SiFI(a) → SiI(a) + F(a) step on the C49-TiSi2(021) slab terminated by Si (bulk cell with a < c < b); harmonic transition-state theory on r2SCAN+rVV10//rev-vdW-DF2 (remark: the same calculation in rev-vdW-DF2 missed its lab check on barriers); log10 k_fwd (s⁻¹) at 200 °C: 3.2; log10 k_fwd (s⁻¹) at 300 °C: 4.9; log10 k_fwd (s⁻¹) at 400 °C: 6.1; log10(k_rev/s⁻¹) at 300 °C, per site at unit coverages: 2.7